Simulation summary

F_O defect in a-In-Ga-Zn-O with a cation ratio of In:Ga:Zn = 1:1:2, O site, originally CN = 3 with r(O–Ga) = 1.79, 1.85 Å and r(O–Zn) = 1.94 Å by r²SCAN (remark: a learned potential made the glass; not checked against measurements; one site in one model; it settled at another place or with other bonds) -> Fermi level, counted upwards from the conduction band minimum, at which the ion takes two electrons and parts into a neutral O vacancy and a distant ion (charge +1) 0.33 eV
Cl on O's site in amorphous InGaZnO4 (cooled at 270 K/ps), at an O site originally bonded to Ga at 1.83 Å, Zn at 2.02 Å, In at 2.14 Å, In at 2.21 Å by HISS (remark: a learned potential made the glass; not checked against measurements; one site in one model) -> Fermi level, counted upwards from the conduction band minimum, at which the ion takes two electrons and parts into a neutral O vacancy and a distant ion (charge +1) -0.62 eV
F on O's site in amorphous Ga-Zn oxide (Ga:Zn = 5:1), at an O site originally bonded to Ga at 1.83 Å, Ga at 1.86 Å, Ga at 1.93 Å by DD-PBE0 (remark: a learned potential made the glass; not checked against measurements; one site in one model) -> Fermi level, counted upwards from the conduction band minimum, at which the ion takes two electrons and parts into a neutral O vacancy and a distant ion (charge +1) -0.58 eV
F_O defect in a-In-Ga-Zn-O with a cation ratio of In:Ga:Zn = 1:3:2, O site with Ga–O = 1.85 Å and In–O = 2.09, 2.09 Å before defect formation by HSE06 (relaxed in HSE06) (remark: a learned potential made the glass; not checked against measurements; one site in one model) -> Fermi level, counted upwards from the conduction band minimum, at which the ion takes two electrons and parts into a neutral O vacancy and a distant ion (charge +1) 0.19 eV
F on O's site in amorphous In-Ga oxide (In:Ga = 2:1), at an O site originally bonded to Ga at 1.86 Å, Ga at 1.94 Å, In at 2.26 Å by HISS (remark: a learned potential made the glass; not checked against measurements; one site in one model) -> Fermi level, counted upwards from the conduction band minimum, at which the ion takes two electrons and parts into a neutral O vacancy and a distant ion (charge +1) 0.86 eV
Cl_O defect in a-In-Ga-Zn-O with a cation ratio of In:Ga:Zn = 5:1:3, oxygen position formerly bound to one gallium (1.88 Å) and three indium atoms (2.16, 2.18, 2.23 Å) by HISS (remark: a learned potential made the glass; not checked against measurements; one site in one model) -> Fermi level, counted upwards from the conduction band minimum, at which the ion takes two electrons and parts into a neutral O vacancy and a distant ion (charge +1) 0.13 eV
chlorine incorporated in place of oxygen in an amorphous In-Ga-O network (In-to-Ga ratio of 3 to 1), on a threefold-coordinated O site with In neighbors at 2.06, 2.07 and 2.10 Å in the pristine host by r²SCAN (remark: a learned potential made the glass; not checked against measurements; one site in one model) -> Fermi level, counted upwards from the conduction band minimum, at which the ion takes two electrons and parts into a neutral O vacancy and a distant ion (charge +1) 1.17 eV
F_O defect in a-In-Ga-Zn-O with a cation ratio of In:Ga:Zn = 1:4:1, at the oxygen position bound to gallium at 1.82, 2.03 and 2.18 Å and to indium at 2.34 Å before defect formation by HSE06 (relaxed in HSE06) (remark: a learned potential made the glass; not checked against measurements; one site in one model) -> Fermi level, counted upwards from the conduction band minimum, at which the ion takes two electrons and parts into a neutral O vacancy and a distant ion (charge +1) 0.11 eV
F on O's site in amorphous In-Ga oxide (In:Ga = 1:5), at an O site originally bonded to Ga at 1.91 Å, Ga at 2.06 Å, Ga at 2.07 Å, In at 2.33 Å by HISS (remark: a learned potential made the glass; not checked against measurements; one site in one model) -> Fermi level, counted upwards from the conduction band minimum, at which the ion takes two electrons and parts into a neutral O vacancy and a distant ion (charge +1) 0.25 eV
Cl_O defect in a-In-Ga-Zn-O with a cation ratio of In:Ga:Zn = 4:1:1, oxygen position formerly bound to one zinc (2.02 Å) and three indium atoms (2.16, 2.16, 2.39 Å) by HSE06 (remark: a learned potential made the glass; not checked against measurements; one site in one model) -> Fermi level, counted upwards from the conduction band minimum, at which the ion takes two electrons and parts into a neutral O vacancy and a distant ion (charge +1) 0.71 eV